First-principles data

[r2SCAN meta-GGA] alpha-Ti (P63/mmc), Ga substituting for Ti, 5.56% Ga: cell parameter a = 2.920 angstrom, lattice constant c = 4.627 angstrom, mean distance between the dopant and its 12 nearest neighbours = 2.855 angstrom, change in average atomic volume = -1.248 %
[DFT (PBEsol)] MnGdCsSe₃ (#63), Sb_Se (next to 2 Mn), sublattice concentration 1/18 (remark: not the ground state): total magnetic moment per cell = 71 μ_B, highest spin magnetic moment among all atomic sites = 7.018 μ_B
[TM] In2Ge2O7 (Fd-3m): calculated E_gap = 1.43 eV; vs experimental value: In2Ge2O7 (C2/m): band gap = 4.43 eV
[r2SCAN meta-GGA] AlInCu₂Se₄ (#121), (100) surface plane, film 14.2 angstroms in thickness (remark: doubtful: it includes the strain energy of another functional's geometry): surface energy = 0.75 J m-2
[PBEsol+DMFT] SrNi2ZnF8 (Cmmm): largest long-lived d-shell local moment in the paramagnetic state = 1.940 μ_B, maximum instantaneous local moment of a d shell = 1.955 μ_B
[vdW-DF] IrRu₂Sc₃ (#164): calculated E_gap = 0.00 eV
[SevenNet-l3i5 (machine-learned potential)] Cs2AgCuCl6 (I4/mmm): K0 = 14 GPa
[WC] SnSrO₃ (#74), Ce_Sr, 25% Ce doping (remark: doubtful: the moment doesn't fit the electron count, so bands are partly filled on this k-mesh): total magnetic moment per cell = 0.913 μ_B, highest spin magnetic moment among all atomic sites = 0.884 μ_B
[vdW-DF3-opt1] Pd₂La₂Ge (#127), (101) surface plane, film 10.6 angstroms in thickness: DOS within ~0.2 eV of EF = 0.579 states/eV per atom
[HSE06 hybrid DFT] ilmenite-type ZnTiO3 (R-3), Sb substituting for Zn, 1 in 8: calculated maximum gap around the Fermi energy = 2.294 eV, calculated ε(lowest unoccupied) − ε(highest occupied) = 0.000 eV, total magnetic moment per cell = 1 μ_B, highest spin magnetic moment among all atomic sites = 0.129 μ_B; vs experimental value: undoped ZnTiO3 (R-3): band gap = 3.1 eV
[DFT-LDA] AgBO₂ (#122), (110) surface plane, film 4.9 angstroms in thickness: electron affinity (EA) = 4.39 eV
[DFT (PBEsol)] NiTaP (#62): calculated E_gap = 0.00 eV
[HSE06 hybrid DFT] Rh₂TaMg (#139): DOS within ~0.4 eV of EF = 0.276 states/eV per atom
[MS1] half-Heusler IrTiAs: average volume per atom = 17.0 A^3/atom
[BEEF-vdW] In₂Ga₂NiLu₃Ge (#38): calculated E_gap = 0.00 eV
[DFT (PBEsol)] Ti₃Ba₂Se₈ (#12), (110) surface plane, film 19.8 angstroms in thickness: surface energy = 0.25 J m-2
[HSE06 hybrid DFT] RuSc₂Mg₃ (#123), Ca_Mg (next to 12 Mg), sublattice concentration 1/27: DOS within ~0.4 eV of EF = 0.341 states/eV per atom
[PET-MAD-S 1.6 (machine-learned potential)] TiWSi₂C₄ (#156) (remark: doubtful: the cell is unstable against strain in DFT): GH = 101.9 GPa, E_VRH = 260.6 GPa, elastic stiffness c11 = 339.8 GPa, elastic stiffness c12 = 101.8 GPa, elastic stiffness c13 = 116.9 GPa, elastic stiffness c33 = 427.4 GPa
[HSE06 hybrid DFT] HgCdBeS₃ (#156), (112̄0) surface plane, film 5.8 angstroms in thickness: electron affinity (EA) = 3.74 eV
[DFT-LDA] Mo₂STe₃ (#31), 2D form, 2 layers thick (remark: doubtful): electron affinity (EA) = 3.91 eV
[mBEEF] LaCr2SiGeC (P4mm): DOS within ~0.4 eV of EF = 0.515 states/eV per atom, spin polarisation of the electronic states near the Fermi level = -6.73 %, highest spin magnetic moment among all atomic sites = 1.647 μ_B
[r2SCAN meta-GGA] OsCs₂Cl₅Br (#107), (100) surface plane, film 7.3 angstroms in thickness: highest spin magnetic moment among all atomic sites = 1.335 μ_B
[HSE06 hybrid DFT] Zn2MgCdS3Se (Pm): conduction-band effective mass = 0.19 m0
[rVV10] ZrSnBr₆ (#12), 2D form, 1L: formation energy per atom = -1.35 eV atom⁻¹